At the DFT-PBEsol level, Pb3Mg2S5 [I4/mmm, #139] (fixed Pb3Cd2S5 cell) shows a calculated band-gap energy of 0.6 eV.

At the DFT (r2SCAN) level, HfFeAl5 [P4/mmm] (-3.6% biaxial strain in the (110) plane) shows a calculated band-gap energy of 0.0 eV.